{"formula": "InGa4P5", "sg": "I-4m2", "xc": "r2SCAN meta-GGA", "a [Å]": 3.913, "cell length c [Å]": 27.81, "mass per unit volume [g/cc]": 4.280, "average nearest-neighbor distance [Å]": 2.385}